a Si dangling bond (backed by three O) with added F near the interface of SiO2 on Si(110), 4.3 Å into the amorphous SiO2 from interface 2 by HISS (remark: one site in one model; the site was built around H, so may be tight; a lower structure may be missing; not checked against measurements) → binding energy of F relative to a free F atom (positive if bound), charge state 0 before and after binding 7.07 eV, F binding energy with respect to the isolated atom, Fermi energy at the valence-band edge of Si (positive if binding is favourable) 5.99 eV, E_b vs. free F atom (E_F at Si midgap, positive if bound) 6.69 eV, binding energy relative to an isolated F atom with the Fermi level at the Si conduction band minimum (positive = bound) 7.07 eV